DFT results

Q: What does ωB97M-V//ωB97X-D3(BJ) give for the gas-phase dissociation ZnMe(StBu)⁺ → Zn(StBu)⁺ + CH3 (remark: not checked against measurements)?
A: The 0 K dissociation energy is 2.35 eV.

Task: estimate the rev-vdW-DF2 result for the SiHCl₃ adsorption complex on clean W(110) (coverage 0.88 per nm², reacted: split into SiHCl2 (on W) and Cl (on W), 1 Si-Cl bond opened) (remark: the same calculation in r2SCAN+rVV10 missed its lab check; other products may be lower).
Answer: ΔE_ads, reactive, from the gas phase (exothermic < 0) -3.41 eV

Task: estimate the PBEsol on r2SCAN geometries result for [010](001) slip in TiSi₂ (titanium disilicide) [Fddd, #70] (slip between adjacent atomic layers 2.13 Å apart, cell setting with b < a < c) (remark: not checked against measurements).
Answer: unstable stacking-fault energy, relaxed only along the normal 2018 mJ/m²

Q: What does DD-r2SCAN + one-dimensional multiphonon theory with HSE06 coupling give for the Ga_Si-Va_Si associate in zinc-blende SiGe (chemically ordered alloy, total spin moment of 0 μ_B in the -1 charge state and 1 μ_B in the -2 charge state) (remark: the same atoms are lower as another defect; the spin is unsure; the pair isn't bound at some charges; from an extrapolated curve; other routes probably dominate; such values missed their lab check badly, and real capture can be far faster)?
A: The direct NMP electron capture cross section, 300 K, charge state -1 is 3.2e-20 cm².

Q: What does HSE give for substitutional Cl on the O site in amorphous In-Ga-O (In:Ga = 1:1) (O site, pre-defect bonds to Ga of 1.85/1.88/2.04 Å, E_F = E_C, vs. ½Cl₂ and ½O₂) (remark: a learned potential made the glass; not checked against measurements; one site in one model; the ion has left its site, so it's more like an interstitial near a neutral vacancy; includes a lasting rearrangement of the glass)?
A: The charged-state formation energy (q = -1) is 4.00 eV.

Task: estimate the r2SCAN+rVV10 result for (001)-oriented polar orthorhombic Hf₀.₅Zr₀.₅O₂ (space group Pca2_1) between short-circuited (110)-oriented tungsten electrodes (8 cation planes thick, ordered alloy, bcc W strained to fit the film, abrupt single-domain model, polarization counted from cubic fluorite, with Y in place of all the outermost cations and 1/2 O removed for each outermost cation at its top interface, polarized toward the top interface, planes counted from the interface that the polarization points away from) (remark: not checked against measurements).
Answer: cation ⟨q_Bader⟩ in cation layer 1 2.43 e, cation ⟨q_Bader⟩ in cation layer 2 2.67 e, cation ⟨q_Bader⟩ in cation layer 3 2.67 e, cation ⟨q_Bader⟩ in cation layer 4 2.67 e, cation ⟨q_Bader⟩ in cation layer 5 2.67 e and cation ⟨q_Bader⟩ in cation layer 6 2.67 e

Task: estimate the PBEsol ΔSCF on r2SCAN geometries result for N on O's site next to S on O's site in monoclinic HfO2 [P21/c] (charge -1, on the O site with 3 Hf at 2.04 to 2.14 Å and the O site with 4 Hf at 2.14 to 2.25 Å, atom: N with 4 Hf at 2.11 to 2.19 Å and 4 O at 2.55 to 2.71 Å, part of the defect) (remark: such values missed their lab check).
Answer: N 1s core-level binding energy shift relative to substitutional N on the O site in charge state -1 0.09 eV

Task: estimate the scalar-relativistic MP2 result for an isolated neutral C–Cl atom pair (lowest-lying state found, measured from the free-atom dissociation limit) (remark: not checked against measurements).
Answer: potential energy of interaction with the atoms 0.8 Å apart 67.60 eV, potential energy of interaction with the atoms 0.9 Å apart 37.49 eV, potential energy of interaction with the atoms 1 Å apart 19.22 eV, potential energy of interaction with the atoms 1.1 Å apart 8.436 eV, potential energy of interaction with the atoms 1.2 Å apart 2.225 eV and potential energy of interaction with the atoms 1.3 Å apart -1.235 eV

Q: What does PBEsol ΔSCF on r2SCAN geometries give for Va_O in wurtzite beryllium monoxide [P6₃mc, #186] (charge 0, atom: Be with 3 O at 1.65 to 1.66 Å, 1.6 Å from the defect) (remark: such values missed their lab check, which had only other elements)?
A: The Be 1s BE shift vs. pristine crystal is -0.44 eV.

Q: What does LAK on r2SCAN geometries give for a Zn atom (bonded to 4 O; to 5 O without the defect; 2.39 Å from the defect) at an O vacancy (charge +2; the missing O was bonded to 1 Ga and 3 Zn; nearest metals Zn at 2.1 Å, Zn at 2.4 Å, Ga at 2.5 Å, Ga at 2.9 Å and Zn at 3.2 Å) in amorphous indium gallium zinc oxide with an atomic ratio of In:Ga:Zn = 1:3:6 (remark: such values missed their lab check; a learned potential made the glass; the structure isn't a minimum in HSE06; includes a lasting rearrangement of the glass)?
A: The electric quadrupole interaction constant C_Q(⁶⁷Zn) is 10.2 MHz.

Q: What does r²SCAN give for an O atom (bonded to 1 In, 1 Ga and 2 Zn; to 1 In, 1 Ga and 1 Zn without the defect; 3.44 Å from the defect) at an O vacancy (charge 0; the missing O was bonded to 3 In and 1 Zn; nearest metals Zn at 1.6 Å, In at 2.0 Å, In at 2.3 Å, In at 2.5 Å and Zn at 3.0 Å) in amorphous InGaZnO4 (remark: not checked against measurements; a learned potential made the glass; with the core hole its sign may differ)?
A: The O 1s binding energy shift in the initial-state approximation, relative to the O mean in the pristine film is -0.11 eV and the initial-state ΔBE(O 1s) vs. the same atom without the defect is -0.07 eV.

Task: estimate the HSE06 (relaxed in HSE06) + transition-state theory with r2SCAN prefactors result for V_O in a-Ga-Zn-O (Ga:Zn = 2:1) (model 3 (168 atoms/cell)) (remark: a learned potential made the glass; not checked against measurements).
Answer: activation energy for defect diffusion (charge +2, 100–400 °C) 1.84 eV and log₁₀(D₀ / cm² s⁻¹) for charge state +2, 100–400 °C -0.3